DFT results

anatase TiO2 with 1 Y for Ti and 1 P for Ti in 16 formula units, lowest arrangement found, stress-free, space group Pm, the ideal anatase cell's axes a ≤ b; PBEsol (remark: not checked against measurements; the cell is polar, so this may be a frozen ferroelectric's response; includes local shifts around the defects); ionic polarization from formal charges: 5.8 μC/cm²
TiO2 in the rutile structure with Al on 2 of the Ti sites and 1 O site left vacant in 8 formula units, most energetically favorable configuration examined, (101) film epitaxially constrained to the IrO2 lattice, symmetry P1, ideal rutile parent-cell axes; PBEsol (remark: not checked against measurements; the film keeps a shear from its dopants' order; undoped rutile TiO2 comes out much too soft; includes local shifts around the defects); ionic polarization from formal charges: 13.3 μC/cm²
(110)-oriented SrTiO3/SrZrO3 perovskite superlattice, 2/2 SL, zero-stress cell, space group 7 (Pc), pseudocubic frame, a ≤ b; LDA (remark: not checked against measurements; the cell is polar, so this may be a frozen ferroelectric's response; omits the quantum motion that keeps real SrTiO3 non-polar); ionic polarization from formal charges: 11.5 μC/cm²
perovskite CaTiO3 with 3 Nd for Ca and 3 Al for Ti in 8 formula units, one quasi-random cell, stress-free, space group P1, pseudocubic axes a ≤ b ≤ c; PBEsol (remark: not checked against measurements; the perovskite cell's tilts and polarity may come from its cation order; the cell is polar, so this may be a frozen ferroelectric's response; includes local shifts around the defects); ionic polarization from formal charges: 6.5 μC/cm²
perovskite BaTiO3 with 4 K for Ba and 4 Nb for Ti per 8 formula units, unstressed Cc phase, one quasi-random configuration, a ≤ b ≤ c in the pseudocubic frame; PBEsol (remark: not checked against measurements; the cell is polar, so this may be a frozen ferroelectric's response; includes local shifts around the defects); ionic polarization from formal charges: 13.3 μC/cm²